Calculated properties

Formula; Symmetry; System; Functional; Theoretical band gap [eV]
Lu4FeZn3; P4/mmm; on the lattice of Sc4FeZn3; HSE06; 0.0